Calculations on Sm2CrO6 (space group C2/c) with DFT-PBE yield a formation energy from the elements of -2.77 eV per atom.

With DFT (r2SCAN), we obtain for LiMg<sub>2</sub>Co<sub>5</sub>Ge<sub>2</sub> (space group R-3m, rhombohedral) a formation energy from the elements of 0.04 eV per atom.

As measured, UOF4 (phase not stated) has a formation enthalpy of -1924.6 kJ/mol (298.15 K). Calculations on alpha-UOF<sub>4</sub> with DFT (r2SCAN) yield a formation energy from the elements of -3.46 eV per atom.

With r²SCAN+rVV10, we obtain for Ca<sub>3</sub>Fe<sub>2</sub>O<sub>5</sub>Br<sub>2</sub> (space group Cmmm, orthorhombic) a formation energy from the elements of -2.42 eV per atom.

With vdW-DF3-opt2, we obtain for GeAs2Te4 (space group C2/m) a formation energy from the elements of -0.03 eV per atom.

With DFT (r2SCAN), we obtain for KFeO (space group I4/mmm, tetragonal) a formation energy from the elements of -1.06 eV per atom.

Calculations on Ti2MnCo3Sb3 (space group Imm2) with DFT-PBE yield a formation energy from the elements of -0.43 eV per atom.

In experiments on HgI2 (P42/nmc), the formation enthalpy is -105.9 kJ/mol (298 K). With DFT (r2SCAN), we obtain for HgI<sub>2</sub> (space group I-43m, cubic) a formation energy from the elements of -0.34 eV per atom.

With DFT (r2SCAN), we obtain for K2O3(ClO4) (space group Pmn21) a formation energy from the elements of -0.69 eV per atom.

Calculations on CuZnAlCrSe<sub>4</sub> (space group C2, monoclinic) with r²SCAN+rVV10 yield a formation energy from the elements of -0.66 eV per atom.

With r²SCAN+U+rVV10, we obtain for LiWN<sub>2</sub>Cl<sub>4</sub> (space group I-4, tetragonal) a formation energy from the elements of -0.95 eV per atom.

Calculations on cubic perovskite RbGeBr<sub>3</sub> with r²SCAN+rVV10 yield a formation energy from the elements of -1.16 eV per atom.

Calculations on LuOI (space group P4/nmm) with optB86b-vdW yield a formation energy from the elements of -2.76 eV per atom.

With DFT (r2SCAN), we obtain for LiAgF<sub>4</sub> (space group C2/c, monoclinic) a formation energy from the elements of -1.89 eV per atom.

With DFT-PBE, we obtain for BaLaFe<sub>7</sub> (space group R-3m, rhombohedral) a formation energy from the elements of 0.30 eV per atom.

Calculations on TlFe<sub>2</sub>Se<sub>2</sub> (space group C2/m, monoclinic) with DFT (r2SCAN) yield a formation energy from the elements of -0.35 eV per atom.